With DFT (r2SCAN), we obtain for WNi2Rh (space group I-4m2) a mean atoms-in-molecules (AIM) charge on W of 0.94 e, a mean atoms-in-molecules (AIM) charge on Ni of -0.17 e and a mean atoms-in-molecules (AIM) charge on Rh of -0.60 e.
With DFT (r2SCAN), we obtain for Ca2Ir2Sn (space group Immm) a mean atoms-in-molecules (AIM) charge on Ca of 1.38 e, a mean atoms-in-molecules (AIM) charge on Ir of -1.42 e and a mean atoms-in-molecules (AIM) charge on Sn of 0.09 e.
With r²SCAN+rVV10, we obtain for Ra4AsBr4 (space group C2/m) a mean atoms-in-molecules (AIM) charge on Ra of 1.39 e, a mean atoms-in-molecules (AIM) charge on As of -2.03 e and a mean atoms-in-molecules (AIM) charge on Br of -0.88 e.
Calculations on PbB5O7F3 (space group Cmc21) with DFT (r2SCAN) yield a mean atoms-in-molecules (AIM) charge on Pb of 1.63 e, a mean atoms-in-molecules (AIM) charge on B of 2.45 e, a mean atoms-in-molecules (AIM) charge on O of -1.62 e and a mean atoms-in-molecules (AIM) charge on F of -0.86 e.